HfCuSiAs in P4/nmm, tetragonal / DFT (r2SCAN) / DOS near E_F (about ±0.2 eV) 0.158 states/eV per atom
lead strontium tantalum oxide Pb3SrTa2O9 in P-3m1, trigonal, in the Ba3SrTa2O9 lattice / DFT (r2SCAN) / computed band gap 2.85 eV
Hf2ZrNi4Ge2Si2 in Immm, orthorhombic / PET-OMat-S (machine-learned potential) / G_VRH 91.05 GPa / aggregate Young's modulus Y (VRH) 229.3 GPa / ν_H 0.259 / speed of sound (longitudinal, polycrystalline) 5.523 km/s / shear sound speed (polycrystalline) 3.150 km/s / Debye temperature from elastic constants 426.9 K
magnesium mercury zinc sulfide Mg3HgZn2S6 in P1, triclinic, ordered Cm structure with 40% unlike-atom pairs / DFT (r2SCAN) (remark: doubtful: it includes the strain energy of another functional's geometry) / energy difference ΔE with respect to the Cm arrangement having 33% dissimilar-atom pairs 0.745 meV atom⁻¹